Computed values

Sr2SnSbP [P21/m], holes / r2SCAN + spin-orbit coupling (remark: The undoped crystal's own electrons and holes change the coefficient by 10 μV/K or more up to 10¹⁸ per cm³ at 600 K and up to 10¹⁹ at 900 K, and the second set's often at heavier doping and lower temperature too. Those values, of which some even have their sign reversed, hang on the gap, and on giving electrons and holes the same relaxation time. r2SCAN usually makes a gap too narrow. HSE06 gives these bands a gap of 0.83 eV) / Seebeck coefficient at 600 K (doping 1e+18 per cm³) 545 μV/K / Seebeck coefficient at 600 K (doping 1e+19 per cm³) 466 μV/K / Seebeck coefficient at 600 K (doping 1e+20 per cm³) 268 μV/K / Seebeck coefficient at 600 K (doping 1e+21 per cm³) 69 μV/K
GaGeSe3 [No. 162] / r2SCAN+rVV10 / vibrational free energy (50 K) 28 meV/atom / vibrational free energy (100 K) 23 meV/atom / vibrational free energy (200 K) 1 meV/atom / vibrational free energy (298 K) -32 meV/atom / vibrational free energy (600 K) -176 meV/atom / vibrational free energy (1000 K) -427 meV/atom